r2SCAN meta-GGA gives CsInMo<sub>2</sub>O<sub>8</sub> in P-3m1 a theoretical VBM–CBM gap of 4.67 eV.